Simulation summary

When Rb6Zn2O5 (space group C2/m, No. 12) is calculated with r²SCAN+rVV10 with independent particles and HSE06's gap, where absorption reaches 1 per μm (remark: by direct transitions alone, 0.14 eV above the indirect gap), the photon energy at which the absorption coefficient reaches 1 μm⁻¹ is 3.02 eV. When Si2P4O3F2 (space group C2, No. 5) is calculated with r²SCAN+rVV10 with independent particles and HSE06's gap, where absorption reaches 1 per μm, the photon energy at which the absorption coefficient reaches 1 μm⁻¹ is 1.67 eV. We ran r²SCAN+rVV10 with independent particles and HSE06's gap, where absorption reaches 1 per μm on Al9BAsN9 (space group P3m1, No. 156) (remark: 2.61 eV above the gap) and found that its photon energy at which the absorption coefficient reaches 1 μm⁻¹ is 3.99 eV. When CdZn2O3 (space group Cmc2_1, No. 36) is calculated with r²SCAN with independent particles and r²SCAN's gap, where absorption reaches 1 per μm, the photon energy at which the absorption coefficient reaches 1 μm⁻¹ is 0.74 eV.